DFT results

| Crystal | Space group | Theory | Remark | Net magnetic moment [μB per atom] |
|---|---|---|---|---|
| CrTiTe$_4$ | C2/m | r2SCAN+rVV10 | the magnetic order is undecided | 0.44 |
| Ni4TiGeO8 | Cm | r2SCAN+U | - | 0.29 |